Calculated properties

Within PBEsol, from the optical spectrum, BaCu2Si in R-3m (wavelength: 555, thickness: 10) is found to have a ħω_p (Drude) of 4.68 eV.